DFT results

At the r2SCAN level, an O atom (bonded to 2 In and 1 Zn; 3.14 Å from the defect) at interstitial H (charge -1; as H on metal; nearest metals Zn at 1.6 Å, Zn at 1.7 Å, Ga at 2.7 Å, Zn at 3.1 Å and In at 3.1 Å) in low-density amorphous InGaZnO4 (5.24 g/cm³) (remark: not checked against measurements; a learned potential made the glass; usually not the lowest form at this charge; without the cell's charged background, about 0.2 eV higher per unit of positive charge; with the core hole its sign may differ) shows an O 1s binding energy shift in the initial-state approximation, relative to the O mean in the pristine film of -0.48 eV and a defect-induced initial-state shift in the O 1s binding energy of the same atom of -0.22 eV. At the r2SCAN level, an O atom (bonded to 1 In, 1 Ga and 2 Zn; 3.80 Å from the defect) at an O vacancy holding one H (charge -1; as H on metal; the missing O was bonded to 1 Ga and 2 Zn; nearest metals Ga at 1.5 Å, Zn at 1.7 Å, Zn at 1.8 Å, Zn at 2.7 Å and Ga at 3.3 Å) in amorphous multicomponent oxide with In, Ga and Zn cations in a mole ratio of 1:3:6 (remark: not checked against measurements; a learned potential made the glass; metals trap two of the electrons, and in HSE06 such forms are almost never as stable as charge +1; without the cell's charged background, about 0.2 eV higher per unit of positive charge; with the core hole its sign may differ) shows an O 1s binding energy shift in the initial-state approximation, relative to the O mean in the pristine film of -0.11 eV and a defect-induced initial-state shift in the O 1s binding energy of the same atom of -0.32 eV. According to r2SCAN, an O atom (bonded to 1 Ga and 3 Zn; 2.92 Å from the defect) at an O vacancy (charge 0; the missing O was bonded to 2 Ga and 1 Zn; nearest metals Ga at 1.6 Å, Ga at 1.6 Å, Zn at 2.9 Å, Zn at 3.4 Å and Zn at 3.4 Å) in amorphous gallium zinc oxide with an atomic Ga:Zn ratio of 1:2 (remark: not checked against measurements; a learned potential made the glass; includes a lasting rearrangement of the glass; with the core hole its sign may differ) has an O 1s binding energy shift in the initial-state approximation, relative to the O mean in the pristine film of 0.26 eV and a defect-induced initial-state shift in the O 1s binding energy of the same atom of -0.42 eV. According to r2SCAN, an O atom (bonded to 3 Ga; 3.04 Å from the defect) at interstitial H (charge -1; as a hydroxyl; nearest metals Ga at 2.5 Å, In at 2.8 Å, Zn at 2.8 Å, Zn at 3.2 Å and Ga at 3.3 Å) in amorphous multicomponent oxide with In, Ga and Zn cations in a mole ratio of 3:1:2 (remark: not checked against measurements; a learned potential made the glass; it may ionize in a larger cell; metals trap two of the electrons, and in HSE06 such forms are almost never as stable as charge +1; without the cell's charged background, about 0.2 eV higher per unit of positive charge; with the core hole its sign may differ) has an O 1s binding energy shift in the initial-state approximation, relative to the O mean in the pristine film of 0.81 eV and a defect-induced initial-state shift in the O 1s binding energy of the same atom of 0.00 eV.